| Formula | Symmetry | Case | Method | Electron affinity [eV] |
|---|---|---|---|---|
| ScWN3 (001) | P21/m, No. 11 | t_film = 15.0 Å | DFT-LDA | 4.13 |